formula	system	method	remark	result
Pt(111) without adsorbates	one impact of a neutral 14.3 eV Xe atom, incident angle 45° (0° = normal), undeflected path 1.61 Å from one Pt and 0.84 Å from a second, both in the top layer, sample at 0 K, depths referenced to the topmost host atom, negative outward	r2SCAN molecular dynamics	one trajectory, not a mean	instantaneous slab kinetic energy (t = 77.3 fs) 0.63 eV; instantaneous slab kinetic energy (t = 91.3 fs) 2.39 eV; instantaneous slab kinetic energy (t = 144.9 fs) 2.31 eV; instantaneous slab kinetic energy (t = 196.9 fs) 1.72 eV; instantaneous slab kinetic energy (t = 231.3 fs) 1.75 eV; instantaneous slab kinetic energy (t = 283 fs) 2.07 eV
Cl-terminated Si(100)-(2×1) (one Cl per dimer atom)	one impact of a neutral 50 eV Ar atom, incident at 75° from the normal, on a line that passes 1.52 Å from Cl 1.9 Å above the top and 0.90 Å from Cl 1.9 Å above the top, slab at 0 K, depths below the host's highest atom, negative above it	r2SCAN molecular dynamics	one trajectory, not a mean	instantaneous slab kinetic energy (t = 0.8 fs) 0.00 eV; instantaneous slab kinetic energy (t = 5 fs) 0.00 eV; instantaneous slab kinetic energy (t = 9.2 fs) 0.00 eV; instantaneous slab kinetic energy (t = 13.4 fs) 0.00 eV; instantaneous slab kinetic energy (t = 17.6 fs) 0.00 eV; instantaneous slab kinetic energy (t = 21.7 fs) 0.00 eV
W(100) without adsorbates	one impact of a neutral 8 eV He atom, incidence: normal, impact parameters: 0.90 Å (first-layer W) and 1.31 Å (W, 1.5 Å deep), slab temperature: 0 K, depth origin: topmost host atom, positive downward	r2SCAN molecular dynamics	one trajectory, not a mean	instantaneous slab kinetic energy (t = 19.8 fs) 0.31 eV; instantaneous slab kinetic energy (t = 23.9 fs) 0.35 eV; instantaneous slab kinetic energy (t = 31.1 fs) 0.35 eV; instantaneous slab kinetic energy (t = 38.1 fs) 0.32 eV; instantaneous slab kinetic energy (t = 44.9 fs) 0.28 eV; instantaneous slab kinetic energy (t = 51.8 fs) 0.24 eV